Simulation summary

Fe5NiB2 [Amm2]
functional: DFT-r2SCAN
net magnetic moment μ: 1.7 μB per atom

orthorhombic WSCl2 [Cmcm]
functional: r²SCAN+U+rVV10
net magnetic moment μ: 0.0 μB per atom

orthorhombic BaNiO2 [Cmcm]
functional: r²SCAN+U
net magnetic moment μ: 0.0 μB per atom

tetragonal Na2ZnSnGe4 [I-42d]
functional: DFT-r2SCAN
net magnetic moment μ: 0.0 μB per atom

cubic CaYRh4 [F-43m]
functional: DFT-r2SCAN
net magnetic moment μ: 0.0 μB per atom

hexagonal ZrO [P-62m]
functional: DFT-r2SCAN
net magnetic moment μ: 0.0 μB per atom

monoclinic Sb3Se2 [C2/m]
functional: r²SCAN+rVV10
net magnetic moment μ: 0.0 μB per atom

monoclinic SnWO4 [C2/c]
functional: DFT-r2SCAN
net magnetic moment μ: 0.0 μB per atom

Zr4BN [Imma]
functional: DFT-r2SCAN
net magnetic moment μ: 0.0 μB per atom

monoclinic YCo3O6 [C2/m]
functional: DFT-r2SCAN
net magnetic moment μ: 0.0 μB per atom

trigonal ScAl4C4 [P-3m1]
functional: DFT-r2SCAN
net magnetic moment μ: 0.0 μB per atom

wurtzite LaN
functional: DFT-r2SCAN
net magnetic moment μ: 0.0 μB per atom

monoclinic CuB4S5 [C2/m]
functional: DFT-r2SCAN
net magnetic moment μ: 0.0 μB per atom

MgCd3Si4P8 [Cc]
functional: HSEsol
net magnetic moment μ: 0.0 μB per atom

L12 PdCu3 [Pm-3m]
functional: DFT-PBEsol
net magnetic moment μ: 0.0 μB per atom

cubic Zr3TiPt2N [Fd-3m]
functional: DFT-r2SCAN
net magnetic moment μ: 0.0 μB per atom